r2SCAN run on SiC [P63mc], 4H polytype, in compression along [2-1-10], other stresses relaxed (remark: past the first instability in r2SCAN) finished: shortest interatomic distance d(Si–C) at the highest stress for pairs that were neighbours before straining = 1.79 angstrom, longest Si-C distance at maximum stress among pairs that are neighbours in the undeformed lattice = 1.85 angstrom
ωB97X-D3(BJ) run on gaseous Si(CH2tBu)F3⁺, doublet, in loosely held pieces, cation of: trifluoro(neopentyl)silane finished: minimum internuclear distance r_min(Si–C) = 1.800 angstrom, minimum internuclear distance r_min(Si–F) = 1.588 angstrom
ωB97X-D3(BJ) run on gaseous SiMe2(CF3)⁻, singlet, anion of: dimethyl(trifluoromethyl)silicon finished: distance from the Si centre to the nearest ligand C atom = 1.940 angstrom, maximum Si–C distance (central atom to ligand) = 1.991 angstrom, minimum bond angle θ(C–Si–C) = 95 deg, θ_max(C–Si–C) = 99 deg
ωB97X-D3(BJ) run on gaseous SiCpF⁻, doublet, rearranged, anion of: (cyclopentadienyl)fluorosilicon (remark: the ion is at best metastable) finished: minimum internuclear distance r_min(Si–C) = 2.097 angstrom, distance between the silicon and fluorine atoms = 1.697 angstrom
ωB97X-D3(BJ) run on gaseous SiMe2(OEt)⁻, singlet, anion of: ethoxodimethylsilicon finished: distance from the Si centre to the nearest ligand C atom = 1.936 angstrom, maximum Si–C distance (central atom to ligand) = 1.947 angstrom, distance between the silicon and oxygen atoms = 1.759 angstrom, angle subtended at Si by two C atoms = 97 deg, smallest angle between Si–C and Si–O bonds at the same Si atom = 96 deg, maximum C–Si–O valence angle = 99 deg
ωB97X-D3(BJ) run on gaseous CH2SiMe3⁺, singlet, rearranged, cation of: trimethylsilylmethyl radical finished: minimum internuclear distance r_min(Si–C) = 1.804 angstrom, minimum internuclear distance r_min(C–H) = 1.096 angstrom
ωB97X-D3(BJ) run on gaseous SiMe2(OH)2⁺, doublet, cation of: dihydroxydimethylsilane finished: distance from the Si centre to the nearest ligand C atom = 1.834 angstrom, maximum Si–C distance (central atom to ligand) = 2.183 angstrom, silicon–oxygen distance (centre to ligand) = 1.598 angstrom, angle subtended at Si by two C atoms = 99 deg, smallest angle between Si–C and Si–O bonds at the same Si atom = 99 deg, maximum C–Si–O valence angle = 122 deg
ωB97X-D3(BJ) run on gaseous SiMe2(OiPr), name: isopropoxodimethylsilicon finished: distance from the Si centre to the nearest ligand C atom = 1.871 angstrom, maximum Si–C distance (central atom to ligand) = 1.882 angstrom, distance between the silicon and oxygen atoms = 1.656 angstrom, angle subtended at Si by two C atoms = 111 deg, smallest angle between Si–C and Si–O bonds at the same Si atom = 106 deg, maximum C–Si–O valence angle = 111 deg
ωB97X-D3(BJ) run on gaseous SiMe3(OtBu)⁺, doublet, cation of: (tert-butoxy)trimethylsilane finished: distance from the Si centre to the nearest ligand C atom = 1.840 angstrom, maximum Si–C distance (central atom to ligand) = 2.172 angstrom, distance between the silicon and oxygen atoms = 1.592 angstrom, minimum bond angle θ(C–Si–C) = 100 deg, θ_max(C–Si–C) = 118 deg, smallest angle between Si–C and Si–O bonds at the same Si atom = 98 deg
ωB97X-D3(BJ) run on gaseous SiMe3(CF3), name: trimethyl(trifluoromethyl)silane finished: distance from the Si centre to the nearest ligand C atom = 1.862 angstrom, maximum Si–C distance (central atom to ligand) = 1.935 angstrom, minimum bond angle θ(C–Si–C) = 106 deg, θ_max(C–Si–C) = 113 deg
ωB97X-D3(BJ) run on gaseous SiMe3(O2CH)⁻, doublet, anion of: (formato)trimethylsilane (remark: the ion is at best metastable) finished: distance from the Si centre to the nearest ligand C atom = 1.899 angstrom, maximum Si–C distance (central atom to ligand) = 1.940 angstrom, distance from the Si centre to the nearest ligand O atom = 1.733 angstrom, maximum Si–O distance (central atom to ligand) = 1.981 angstrom, minimum bond angle θ(C–Si–C) = 99 deg, θ_max(C–Si–C) = 113 deg
r2SCAN run on Si [Fd-3m], ordered alloy with C on 1 of 32 Si sites, neutral Si31C cell of symmetry I-43m, in tension along [111], other stresses relaxed finished: shortest interatomic distance d(Si–C) at the highest stress for pairs that were neighbours before straining = 1.99 angstrom, longest Si-C distance at maximum stress among pairs that are neighbours in the undeformed lattice = 2.41 angstrom, minimum Si–Si distance at maximum stress among atoms that are neighbors in the unstrained crystal = 2.34 angstrom, largest separation of initially neighboring silicon atoms at the highest stress reached = 2.68 angstrom
ωB97X-D3(BJ) run on gaseous SiMe3F⁺, doublet, cation of: fluorotrimethylsilane finished: distance from the Si centre to the nearest ligand C atom = 1.827 angstrom, maximum Si–C distance (central atom to ligand) = 2.201 angstrom, distance between the silicon and fluorine atoms = 1.574 angstrom, minimum bond angle θ(C–Si–C) = 101 deg, θ_max(C–Si–C) = 124 deg, smallest angle between Si–C and Si–F bonds at the same Si atom = 97 deg
ωB97X-D3(BJ) run on gaseous SiMe3(Me-amd), name: (N,N'-dimethylacetamidinato)trimethylsilane finished: distance from the Si centre to the nearest ligand C atom = 1.868 angstrom, maximum Si–C distance (central atom to ligand) = 1.881 angstrom, distance from the Si centre to the nearest ligand N atom = 1.778 angstrom, maximum Si–N distance (central atom to ligand) = 2.780 angstrom, minimum bond angle θ(C–Si–C) = 107 deg, θ_max(C–Si–C) = 112 deg